Simulation summary

a-SiO2 (4.1 OH/nm²), etch step (*O)2SiCl2 + Cl2(g) → (*O)SiCl3 + *OCl (Cl2 breaking the Si-O back bond; once the site has reacted with 1 HCl), at the Si atom initially bonded to two O (1.60, 1.61 Å) and two Cl (2.03, 2.04 Å), 1.61 Å bond cleaved, 1.45 nm² surface cell by HSE06-D3(BJ)//r2SCAN+rVV10 with a CCSD(T) cluster correction (remark: not checked against measurements; one patch of a glass that a learned potential made; one site of one small amorphous model; the surface is metastable, as it has a lower form) => pre-reaction adsorption energy (negative = favorable) -0.45 eV, energy change on forming the product from the separated reactants 1.08 eV